Simulation summary

Calculations on free-standing monolayer 2H-MoS<sub>2</sub> with V replacing Mo beside a missing S atom with r²SCAN+rVV10 (remark: a lower bound, as the guest's own compounds aren't counted; not checked against measurements) yield a formation energy when neutral (Mo-rich, with V from bcc V) of 1.48 eV and a formation energy when neutral (S-rich, with V from bcc V) of 0.09 eV.

With r²SCAN+rVV10, we obtain for Cr on W's site beside O on Se's site in free-standing monolayer 2H-WSe2 (remark: not checked against measurements) a formation energy when neutral (from bcc Cr, O2 gas, bcc W and solid Se) of -1.08 eV.

With r²SCAN+rVV10, we obtain for a vacancy of Mo beside a vacancy of Se in free-standing monolayer 2H-MoSe2 (remark: not checked against measurements) a formation energy when neutral (from bcc Mo and solid Se) of 7.01 eV, a formation energy when neutral (Mo-rich) of 5.99 eV and a formation energy when neutral (Se-rich) of 4.97 eV.

With rev-vdW-DF2, we obtain for Sb substitutional at the S site of freestanding single-layer 1T-HfS<sub>2</sub> (remark: a lower bound, as the guest's own compounds aren't counted; not checked against measurements) a formation energy when neutral (Hf-rich, with Sb from solid Sb) of 0.99 eV and a formation energy when neutral (S-rich, with Sb from solid Sb) of 3.35 eV.